compound	symmetry	case	method	bulk elastic modulus [GPa]	lab value
RhAgCu	#156	-	PET-OMat-S (machine-learned potential)	147	-
TiBiSc2O6	#146	-	PET-OMat-S (machine-learned potential)	131	-
Ba2GaSbO6	#123	-	r2SCAN	147	-
Fe3Au	#221	-	r2SCAN	159	-
Li2InHg	Fm-3m	at 2 GPa	PET-OMat-S (machine-learned potential)	43	-
GaAlP2	#160	-	PBEsol	86	-
Cd3MgTe2Se2	Pm	-	PET-OMAD-S (machine-learned potential)	43	-
In6SbAs5	#156	-	MACE-MPA-0 (machine-learned potential)	49	-
Cd3HgZnS5	#8	-	PBEsol	64	-
PtSi	#186	-	r2SCAN	116	-
WMoS4	P-6m2	-	rev-vdW-DF2	59	-
ScAlO3	R3c	-	PBEsol	190	ScAlO3 (GdFeO3-type perovskite, Pnma): bulk modulus = 218 GPa (isothermal, from high-pressure compression)
Ga4PAs2Sb	#160	-	SevenNet-l3i5 (machine-learned potential)	60	-
LuPdZnAl	#216	-	MACE-MPA-0 (machine-learned potential)	103	-
bcc Mo	-	-	PBE	258	bulk modulus = 261 GPa (293 K)
ScAl5N6	#155	-	MACE-MPA-0+D3(BJ) (machine-learned potential)	212	-
fcc Ir	Fm-3m	-	CHGNet 0.3.0 (machine-learned potential)	350	bulk modulus = 358 GPa (298 K)
Mg7La	#123	-	PBEsol	37	-
Ag2InAlO4	#187	-	MACE-MPA-0+D3(BJ) (machine-learned potential)	135	-
TiCuAl2	#160	-	PET-OMat-S (machine-learned potential)	101	-
K2BrI	#123	-	LDA	24	-
In2SiGeO7	#8	-	MACE-MPA-0+D3(BJ) (machine-learned potential)	127	-
ScMoMnCo	#99	-	PET-OMat-S (machine-learned potential)	138	-
Ti2NbVSi4	#47	-	PBE	148	-